crystal & space group & system & theory & remark & computed band gap [eV] & measured \\
\hline
Zr4AsSeS4 & Cm & - & HSE06 & - & 0.00 & - \\
hexagonal terbium(III) oxide & - & - & TM & - & 0.00 & Tb2O3 (Ia-3): band gap = 3.8 eV \\
Nb2Al3 & C2/m & - & PBEsol+DMFT & - & 0.00 & - \\
(11-20)-oriented Ni3AuSn6 surface & R-3m & 8.5 Å thick film & PBEsol & - & 0.00 & - \\
TiPt6Zn & P4/mmm & - & r2SCAN & - & 0.00 & - \\
Al2SeS2 & Cc & - & PBE0-1/3 & - & 4.48 & - \\
cesium auride oxide (Cs3AuO) & P6_3/mmc & (10-10) surface plane, 6.7 Å thick film & HSE06 & - & 2.37 & - \\
(100)-oriented Sr2Cu2Zn surface & Immm & 6.3 Å thick film & HSE06 & - & 0.00 & - \\
Pt2Cu & - & (0001)-oriented film, thickness ≈ 13 Å, Au substituted for the outermost Pt & PBEsol+SOC & - & 0.00 & - \\
Cs2AgBiBr6 & Fm-3m & - & HSE06@PBE & - & 2.16 & band gap = 2.19 eV (elpasolite (double perovskite), powder, indirect) \\
V3PO7 & - & (11-20)-oriented film, thickness: approx. 8 Å, indexing: ordered cell, substitution: Ti for outermost V & HISS & - & 3.01 & - \\
BaMn2Bi2 & I4/mmm & - & HSE12 & not the ground state & 0.00 & - \\